At the RPBE level, diffusion of the interstitial O along the coincidence interface of tetragonal MoSi2(110) with TiN(001) (matched at 6:12 surface cells, rotated by 1.7°, TiN strained by 2.7% and -3.8%) (remark: the same calculation in r2SCAN missed its lab check; an idealized interface) shows an E<sub>seg</sub> relative to the same defect in bulk MoSi<sub>2</sub> (negative = bound) of -3.12 eV.

According to ωB97M-V/SMD//B3LYP-D4, aqueous-phase scission of the tungsten–oxygen bond in WO<sub>2</sub>(OH)-OWO<sub>2</sub>OH (a molecular model for WO<sub>3</sub>) by HCl (3 further explicit waters, etchant at 1 mol/L, its parts already together, a path on which the metal first binds the new group) (remark: this method missed its lab check; the metal has fewer neighbors than in many solids, so may react far more easily than its film; the metal may hold too few waters; ωB97M-V's barriers on metals are below measured ones; forms with a further bridge, which can be much lower, were left out) has a ΔG‡ at 25 °C (maximum rise in G from the reactants or any prior minimum) of 46.7 kJ/mol and a log10 of the Eyring rate constant per bond (s⁻¹) at 25 °C and 1 M preassociated etchant of 4.6.

According to r²SCAN, Bi on Si's site at the perfect screw dislocation in Si (Fd-3m) (Burgers vector 1/2⟨110⟩, line along ⟨110⟩, core structure: glide set, reconstructed with a double period, one defect per 15.4 Å of line) (remark: this method missed its lab check) has an E<sub>b</sub> to the dislocation (E<sub>b</sub> > 0 attractive), E<sub>F</sub> − E<sub>VBM</sub> = 0.21 eV of 0.41 eV and an E<sub>b</sub> to the dislocation (E<sub>b</sub> > 0 attractive), E<sub>F</sub> − E<sub>VBM</sub> = 0.57 eV of 0.53 eV.

According to PBEsol, a cluster of 3 palladium atoms on the tungsten (110) surface with half a monolayer of oxygen ordered (2×1) in threefold hollow sites (lowest form found, unreacted with the surface) (remark: the same calculation in r2SCAN+rVV10 missed its lab check; rests on an intact structure that is metastable against reacting with the surface) has a −E<sub>form</sub> per atom of the adsorbed cluster, relative to isolated adatoms (positive = stable) of 0.15 eV, a single-atom removal energy, referenced to an isolated adatom on the surface of 0.28 eV, an E<sub>form</sub> per atom (vs. bulk metal) of 0.10 eV and a cluster binding energy per atom with respect to atoms in vacuum (> 0 if bound) of 4.35 eV.

At the HSE06 on r²SCAN geometries level, a Zn atom (bonded to 4 O at 1.90 to 2.03 Å) in amorphous In-Zn-O with In:Zn = 1:3 (defect-free, quenched sample 6) (remark: such values missed their lab check; a learned potential made the glass) shows a ⁶⁷Zn quadrupolar coupling constant C_Q of 26.8 MHz.

At the rev-vdW-DF2 level, an ordered monolayer of the sulfonic acid C12H26O3S (R-SO3H → RSO3* + H*, R = dodecyl, H* on a surface anion) on bare tetragonal SrTiO3(001), TiO2-ended (3.3 molecules per nm², 1 per cell) (remark: this kind of calculation missed its lab check) shows an adlayer thickness from the outermost atom of the uncoated surface to that of the adsorbates, disregarding hydrogen of 11.6 Å.

According to r²SCAN+rVV10, a surface O atom (bonded to H and 3 La, and to Hf of the adsorbate; donating an H bond to O; 0.1 Å below the adsorbate-free surface's top heavy atom) beside the adsorbed product of the step O-Hf(NMe2)3* + H2O → O-Hf(NMe2)2(OH)* + HNMe2 (earlier: Hf(NMe2)4 binds at O-H and loses NMe2 as HNMe2) on hydroxylated (0001) slab of hexagonal La<sub>2</sub>O<sub>3</sub> (OH coverage: 10.0 nm⁻²) (coverage 0.83 per nm²) (remark: one of several forms of this termination; the surface is metastable, as it has a lower form; the product may have lower forms) has an interatomic distance between bonded O and H atoms of 0.97 Å, a shortest O–La bond of 2.69 Å, a longest O–La bond of 3.02 Å, an interatomic distance of the O-Hf bond (substrate to adsorbate) of 2.35 Å and a H-to-acceptor separation in the H bond donated to oxygen of 1.99 Å.

At the B2GP-PLYP-D3(BJ)//ωB97X-D3(BJ) level, the gas-phase ion-pair formation e⁻ + SeMe(OtBu) → SeMe⁻ + OtBu⁺ (rearranged) + e⁻ (remark: not checked against measurements) shows a thermochemical threshold E<sub>th</sub>(0 K) of 6.48 eV.